DFT results

DFT-PBEsol predicts that the band of the antisymmetric N-H stretch of NH2 bonded to Si (4 modes per cell) at the reacting site before the step N-H* + HfCl4 → N-HfCl3* + HCl on 2×1-reconstructed (100) face of silicon with each row consisting of identically oriented NH₂–Si–Si–H dimers (cell covering 1.2 square nanometres) has an ω_harm (intensity-weighted mean) of 3485 1/cm.
r2SCAN-D4//ωB97X-D3(BJ) predicts that gaseous Zr(SH) (name: (sulfanyl)zirconium) (remark: the doublet is spin-contaminated, so the true gap may differ much; a ground state's spin is unsure; the neutral has a lower form) has an electronic spin-state splitting E_doublet − E_quartet of 0.22 eV.